DFT results

At the SevenNet-l3i5 (machine-learned potential) level, lithium bismuthate (R-3) shows a GH of 16.61 GPa, a VRH-averaged elastic modulus E of 45.82 GPa, an elastic constant C11 of 154.5 GPa, an elastic constant C12 of 73.25 GPa, an elastic constant C13 of 22.58 GPa and an elastic constant C33 of 78.45 GPa.